ordered In$_{0.5}$Ga$_{0.5}$P$_{0.5}$As$_{0.25}$Sb$_{0.25}$ (C2) / PET-OMat-S (machine-learned potential) / average volume per atom: 26.5 Å3/atom
C$_{20}$H$_{16}$Br$_{2}$ (P$\bar{1}$), (001) biaxial strain, ε = +1.6% / vdW-DF3-opt2 / harmonic average of the effective mass of holes over crystal directions: 5.142 mₑ
KIrS$_{2}$ (R$\bar{3}$m) / r2SCAN meta-GGA / average volume per atom: 20.0 Å3/atom
mercurous azide (P2$_{1}$/c) / B1WC / theoretical minimum vertical band gap: 3.667 eV